Calculated properties

crystal	symmetry	theory	volume [Å³/atom]
AuNa5BrCl3	No. 8	SOGGA	23.4
GaIr2Sr2Ge	No. 99	PET-OMat-S (machine-learned potential)	23.9